Calculated properties

the reaction SiH2I2* → SiH2I* + I* on Co/Si-terminated CoSi(100) precovered with 8.5 Cl per nm², 1.17 nm² cell
functional: harmonic transition-state theory on optB88-vdW//rev-vdW-DF2
remark: the same calculation in rev-vdW-DF2 missed its lab check on clean surfaces' barriers; the surface itself rearranges; it may split as it lands; the saddle has no imaginary mode on a rigid slab; the layer rearranges into a higher form than its reference, and a lower one may exist; the barrier may be too low, as DFT didn't follow the whole path
log10 of the forward rate constant in s⁻¹ (200 °C): -17.2
log10 of the forward rate constant in s⁻¹ (300 °C): -12.3
log10 of the forward rate constant in s⁻¹ (400 °C): -8.8

the first intermediate in the aqueous cleavage of the Ga-P bond of Ga(OH)2(H2O)-PH2 (a cluster model of GaP) by H3PO4, 2 further explicit waters, etchant at 1 mol/L, a path on which the metal first binds the new group; at this point: with the bond whole and a new group other than water on the metal
functional: B3LYP-D4/C-PCM
Ga-P distance (bond to the leaving group): 2.320 Å

a shorted capacitor of tetragonal (P4mm) PbTiO3 (001) between RuO2-ended SrRuO3(001) electrodes, 17 cation planes thick, ending in PbO, cubic perovskite SrRuO3 strained to fit the film, abrupt single-domain model, with La in place of all the outermost cations at its top interface, polarized away from the top interface
functional: r2SCAN+rVV10
remark: not checked against measurements; carriers spilled into the film in r2SCAN+rVV10, so barriers and fields reflect a pinned band edge, not the interface
out-of-plane polarization in the film's middle as a share of the bulk's: 87 %

gas-phase adduct of InCl₃ with Si₂Cl₆ preceding the silylation step that forms In(SiCl₃)Cl₂ and SiCl₄, S = 0
functional: PBE0-D3(BJ)//ωB97X-D3(BJ)
remark: not checked against measurements
enthalpy at 298 K relative to the separated reactants: -27.2 kJ/mol

Ti₅Si₃(0001) slab with one Ir atom substituted at the Si site 2.6 Å below its Si/Ti-terminated surface
functional: rev-vdW-DF2
remark: this method missed its lab check on pure metals; not fully relaxed; reference state: run without spin, though it may be magnetic
segregation energy (from the like site 5.1 Å deep, negative if this site is favored): -0.36 eV

sapphire (Al₂O₃), pair made of a nitrogen substitutional on oxygen and a gallium substitutional on aluminum, charge 0, spin 1/2, about C1 symmetry, nucleus: Al with 5 O at 1.84 to 2.02 Å and 1 N at 2.01 Å, 2.01 Å from the atom with the most spin
functional: HSE06
remark: the isotropic part lacks core polarization
isotropic ²⁷Al hyperfine coupling a: 5.16 MHz
axial ²⁷Al hyperfine coupling b (A∥ = a + 2b): 3.98 MHz

gaseous IrHCl, name: chlorohydridoiridium
functional: binary-encounter-Bethe (BEB) theory on G0W0 levels//ωB97X-D3(BJ)
remark: not checked against measurements
peak total electron-impact ionization cross section: 11.4 Å²
electron energy at the peak of the ionization cross section: 68 eV

amorphous In-Ga oxide (In:Ga = 2:1), O atom (bonded to 4 In at 2.12 to 2.36 Å), defect-free, quenched sample 7
functional: r²SCAN
remark: such values missed their lab check; a learned potential made the glass
quadrupole coupling C_Q of ¹⁷O: 2.50 MHz
field-gradient asymmetry η: 0.75